r2SCAN+rVV10 predicts that the (010) surface of Sc2S3 (C2/m, monoclinic) has a specific surface energy of 0.73 J m⁻². r²SCAN predicts that the (110) surface of RbLu(NO3)4 (P-421c, tetragonal) has a specific surface energy of 0.09 J m⁻². r²SCAN gives the (112) surface of Ni3Sn4 (C2/m, monoclinic) (spin-unpolarized) a specific surface energy of 1.07 J m⁻². r²SCAN gives the (100) surface of Mn3Pb (Cmcm) a specific surface energy of 0.83 J m⁻². r²SCAN predicts that the (111) surface of ZnIr2W2O10 (P42/mnm) (remark: may be polar) has a specific surface energy of 1.54 J m⁻². r2SCAN+rVV10 gives the (211) surface of LiHgIn3Bi4 (P-43m, cubic) a specific surface energy of 0.47 J m⁻². r²SCAN gives the (001) surface of CoPd5ZnS2 (I-4m2, tetragonal) a specific surface energy of 0.89 J m⁻². r2SCAN+rVV10 predicts that the (112) surface of LiCr4Se5 (I4/m) has a specific surface energy of 0.74 J m⁻².